| Crystal | Symmetry | Theory | Result |
|---|---|---|---|
| NbOI2 | P-1 | r2SCAN+rVV10 | calculated density 5.55 g/cm3; energy above the convex hull of competing phases -33 meV atom⁻¹; atomization energy per atom 4.60 eV/atom |
| Cu2Ga2Te3S | Cm | HSE06 hybrid DFT | theoretical electronic band gap 1.20 eV |
| AuCl | P42/ncm | vdW-DF-cx | theoretical direct band gap 1.79 eV |
| MgThN2 | R-3m | r2SCAN meta-GGA | bulk elastic modulus 133 GPa |